First-principles data

We ran LC-ωPBE on FrCsTeCl6 (F-43m) and found that its formation energy referenced to the Fm-3m phases of Fr$_{2}$TeCl$_{6}$ and Cs$_{2}$TeCl$_{6}$ is 0.279 meV atom⁻¹.